[rev-vdW-DF2//r²SCAN+rVV10] initially bare Ir(100), after adsorbing 10.2 S per nm², reaction S(g) → S(surface), 1.18 nm² cell (remark: r2SCAN+rVV10 missed its lab check): mean ΔE_rxn from zero up to this coverage = -4.90 eV
[HSE06//r²SCAN+rVV10] tetragonal SrTiO3(001) with a SrO top layer, initially bare, after 5.0 HCl per nm² are adsorbed, reaction HCl(g) → HCl(surface, split or whole), lateral cell area of 1.21 nm² (remark: not checked against measurements; a rebuilt layer, which a real surface needn't reach): mean ΔE_rxn from zero up to this coverage = -2.06 eV, ΔEr averaged over the coverage interval starting at 2.5 nm⁻² and ending at this coverage = -1.80 eV
[rev-vdW-DF2//r²SCAN+rVV10] InP(110) + 2.7 Br/nm² (adsorbed on the bare surface), reaction 1/2 Br2(g) → Br(surface), lateral cell area of 1.47 nm² (remark: r2SCAN+rVV10 missed its lab check on metals; a rebuilt layer, which a real surface needn't reach): mean ΔE_rxn from zero up to this coverage = -1.65 eV, ΔEr averaged over the coverage interval starting at 1.4 nm⁻² and ending at this coverage = -1.95 eV
[HSE06//r²SCAN+rVV10] Si0.5Ge0.5(100) p(2×2) buckled-dimer surface with 9.8 H atoms nm⁻² adsorbed on the initially clean surface, reaction H(g) → H(surface), lateral cell area of 1.23 nm² (remark: r2SCAN+rVV10 missed its lab check on metals; a rebuilt layer, which a real surface needn't reach; one random arrangement of the alloy): mean ΔE_rxn from zero up to this coverage = -2.84 eV
[rev-vdW-DF2//r²SCAN+rVV10] Ge(100)-(2×1) passivated with one H per dimer atom, in which 3.1 H/nm² have been swapped for Cl, reaction H(surface) + HCl(g) → Cl(surface) + H2(g), lateral cell area of 1.28 nm² (remark: r2SCAN+rVV10 missed its lab check on metals): mean ΔE_rxn from zero up to this coverage = -0.71 eV, ΔEr averaged over the coverage interval starting at 1.6 nm⁻² and ending at this coverage = -0.67 eV
[HSE06//r²SCAN+rVV10] restructured clean m-ZrO2(001) after substituting 2 F for each of 5.6 O atoms per nm², reaction O(surface) + 2 HF(g) → 2 F(surface) + H2O(g), lateral cell area of 1.07 nm² (remark: not checked against measurements): mean ΔE_rxn from zero up to this coverage = -2.14 eV, ΔEr averaged over the coverage interval starting at 2.8 nm⁻² and ending at this coverage = -1.77 eV
[HSE06//r²SCAN+rVV10] initially bare 4H-SiC(11-20), after adsorbing 1.9 Br per nm², reaction HBr(g) → Br(surface) + 1/2 H2(g), 1.07 nm² cell (remark: r2SCAN+rVV10 missed its lab check on metals): mean ΔE_rxn from zero up to this coverage = -1.15 eV
[RPBE//r²SCAN+rVV10] Ta(110) + 9.8 Cl/nm² (adsorbed on the bare surface), reaction 1/2 Cl2(g) → Cl(surface), lateral cell area of 0.92 nm² (remark: r2SCAN+rVV10 missed its lab check): mean ΔE_rxn from zero up to this coverage = -2.51 eV, ΔEr averaged over the coverage interval starting at 6.5 nm⁻² and ending at this coverage = -1.95 eV
[r²SCAN+rVV10] initially bare α-MoO3(010), after adsorbing 1.5 HBr per nm², reaction HBr(g) → HBr(surface, split or whole), 1.29 nm² cell (remark: not checked against measurements; the slab may be too thin): mean ΔE_rxn from zero up to this coverage = -0.22 eV
[RPBE//r²SCAN+rVV10] GaN(10-10) with one OH on each top Ga and one H on each top N, after 1.0 OH per nm² are replaced by Cl, reaction OH(surface) + 1/2 Cl2(g) → Cl(surface) + 1/2 O2(g) + 1/2 H2(g), lateral cell area of 0.99 nm² (remark: not checked against measurements): mean ΔE_rxn from zero up to this coverage = 1.00 eV
[HSE06//r²SCAN+rVV10] chlorine-modified α-quartz SiO2(0001), obtained from the bare siloxane-terminated surface by replacing 4.9 O/nm² with 2 Cl apiece, reaction O(surface) + Cl2(g) → 2 Cl(surface) + 1/2 O2(g), lateral cell area of 1.44 nm² (remark: not checked against measurements; a rebuilt layer, which a real surface needn't reach): mean ΔE_rxn from zero up to this coverage = 0.54 eV
[HSE06//r²SCAN+rVV10] initially clean monoclinic WO3(001) with 0.9 O atoms per nm² replaced by S, reaction O(surface) + H2S(g) → S(surface) + H2O(g), lateral cell area of 1.08 nm² (remark: not checked against measurements): mean ΔE_rxn from zero up to this coverage = 0.13 eV
[RPBE//r²SCAN+rVV10] W(100) + 20.0 F/nm² (adsorbed on the bare surface), reaction HF(g) → F(surface) + 1/2 H2(g), lateral cell area of 0.80 nm² (remark: r2SCAN+rVV10 missed its lab check; a rebuilt layer, which a real surface needn't reach; r2SCAN+rVV10's magnetism here may be an artefact): mean ΔE_rxn from zero up to this coverage = -0.80 eV
[rev-vdW-DF2//r²SCAN+rVV10] reconstructed F/NH-containing amorphous Si3N4 with 5.2 nm⁻² of N each substituted by 3 F, reaction N(surface) + 3 HF(g) → 3 F(surface) + NH3(g), lateral cell area of 1.16 nm² (remark: not checked against measurements; a rebuilt layer, which a real surface needn't reach; its edge-sharing tetrahedra may be unusually reactive; one patch of a glass that a learned potential made): mean ΔE_rxn from zero up to this coverage = -3.39 eV, ΔEr averaged over the coverage interval starting at 3.4 nm⁻² and ending at this coverage = -3.17 eV
[HSE06//r²SCAN+rVV10] In0.5Ga0.5As(110) + 5.5 Cl/nm² (adsorbed on the bare surface), reaction HCl(g) → Cl(surface) + 1/2 H2(g), lateral cell area of 1.46 nm² (remark: r2SCAN+rVV10 missed its lab check on metals; a rebuilt layer, which a real surface needn't reach; the alloy is an ordered stand-in): mean ΔE_rxn from zero up to this coverage = -0.74 eV
[RPBE//r²SCAN+rVV10] bare 2×2-reconstructed Si(111) containing adatoms and rest atoms, following chlorine adsorption to 10.4 × 10¹⁴ cm⁻², reaction 1/2 Cl2(g) → Cl(surface), lateral cell area of 1.53 nm² (remark: r2SCAN+rVV10 missed its lab check on metals; a rebuilt layer, which a real surface needn't reach): mean ΔE_rxn from zero up to this coverage = -2.00 eV, ΔEr averaged over the coverage interval starting at 7.8 nm⁻² and ending at this coverage = -1.37 eV
[rev-vdW-DF2//r²SCAN+rVV10] clean bixbyite Y2O3(111) with 9.3 O/nm² exchanged for S, reaction O(surface) + H2S(g) → S(surface) + H2O(g), lateral cell area of 1.94 nm² (remark: not checked against measurements; a rebuilt layer, which a real surface needn't reach): mean ΔE_rxn from zero up to this coverage = 0.25 eV, ΔEr averaged over the coverage interval starting at 6.2 nm⁻² and ending at this coverage = 0.41 eV
[HSE06//r²SCAN+rVV10] hydroxylated MgO(111), with 13.1 bridging OH per nm², after replacing 9.8 OH per nm² by Cl, reaction OH(surface) + HCl(g) → Cl(surface) + H2O(g), 0.92 nm² cell (remark: not checked against measurements; a rebuilt layer, which a real surface needn't reach): mean ΔE_rxn from zero up to this coverage = 0.25 eV, ΔEr averaged over the coverage interval starting at 6.6 nm⁻² and ending at this coverage = 0.40 eV
[RPBE//r²SCAN+rVV10] chlorine-modified α-Al2O3(0001) (2.9 O/nm² of the bare surface replaced, each by 2 Cl), reaction O(surface) + 2 HCl(g) → 2 Cl(surface) + H2O(g), lateral cell area of 1.37 nm² (remark: not checked against measurements; a rebuilt layer, which a real surface needn't reach): mean ΔE_rxn from zero up to this coverage = -1.64 eV, ΔEr averaged over the coverage interval starting at 0.7 nm⁻² and ending at this coverage = -1.52 eV
[RPBE//r²SCAN+rVV10] Ru(10-10) + 13.1 S/nm² (adsorbed on the bare surface), reaction S(g) → S(surface), lateral cell area of 0.92 nm² (remark: r2SCAN+rVV10 missed its lab check; a rebuilt layer, which a real surface needn't reach; r2SCAN+rVV10's magnetism here may be an artefact): mean ΔE_rxn from zero up to this coverage = -4.16 eV